Simulation summary

| formula | space group | method | result |
|---|---|---|---|
| V3SiC | Cmcm | r2SCAN | work of adhesion Wad on Cu(001) (r2SCAN) 2.83 J/m2; r2SCAN interface energy with Cu(001) 1.97 J/m2; wetting ratio with the copper (001) surface calculated using the r²SCAN meta-GGA 0.809 |
| Zr3TaC4 | Pm-3m | r2SCAN | work of adhesion Wad on Cu(001) (r2SCAN) 1.84 J/m2; wetting ratio with the copper (001) surface calculated using the r²SCAN meta-GGA 0.53 |